First-principles data

| compound | space group | system | method | result |
|---|---|---|---|---|
| Y2Ga9Al | P4/mmm | - | r²SCAN | mean Bader charge (Y) 1.51 e; mean Bader charge (Ga) -0.43 e; mean Bader charge (Al) 0.85 e |
| FeO4Sb | Cmmm, No. 65 | 121Sb Mössbauer spectroscopy | r²SCAN | isomer shift against InSb (Sb) 7.87 mm/s; quadrupole coupling (Sb) -4.76 mm/s; field gradient Vzz (Sb) 10.9 ×10²¹ V/m²; field gradient's asymmetry (Sb) 0.80 |
| MnSbTe | P3m1 | - | r2SCAN+rVV10 | formation energy -0.18 eV/atom |
| MnPt3O6 (manganese platinum oxide) | Cmmm, No. 65 | - | r2SCAN+U | bulk over shear modulus 2.83; longitudinal sound speed 5.46 km/s; transverse sound speed 2.68 km/s; mean sound speed 3.01 km/s; Debye temperature 397 K; minimum lattice thermal conductivity 1.2 W/(m K) |
| TiNbSi (titanium niobium silicide) | P-62m, No. 189 | - | r²SCAN | shear modulus 97.1 GPa; Young's modulus 246 GPa; Poisson ratio 0.27; density 5.90 g/cm³; hydrostatic bulk modulus 178 GPa; universal anisotropy index 0.12 |
| C13H11ClO3 | P21, No. 4 | - | r²SCAN | r2SCAN gap without the coupling 2.42 eV |
| ZnAl5 intermetallic | Amm2, No. 38 | - | r²SCAN | nearest neighbours (Al–Al) 2.78 Å; nearest neighbours (Zn–Al) 2.78 Å |
| I2O2Sr3 | C2/m, No. 12 | - | r2SCAN+rVV10 | hole mass (along b) 3.2 m_e; hole mass (at 5° from a) 9.7 m_e |
| Ag2FrPo2Rb | P-3m1, No. 164 | - | r2SCAN+rVV10 | nearest neighbours (Ag–Po) 2.86 Å; nearest neighbours (Rb–Ag) 3.80 Å; nearest neighbours (Fr–Po) 4.04 Å |
| Mg3Au3Ga8 intermetallic | Immm, No. 71 | - | r²SCAN | formation energy -0.19 eV/atom |
| Cu2LaO4Sb2Te2 | I4/mmm, No. 139 | - | r2SCAN+rVV10 | colour CIELAB (L*) 57; colour CIELAB (a*) 5; colour CIELAB (b*) -2; colour CIELAB (C*) 5 |
| O4PdTe | C2/c, No. 15 | - | r²SCAN | electron density of states mass 1.9 m_e; effective density of conduction states at 300 K 6.4e+19 per cm³; distance to the next conduction band 0.66 eV; hole mass 7.7 m_e; hole density of states mass 18 m_e; effective density of valence states at 300 K 1.9e+21 per cm³ |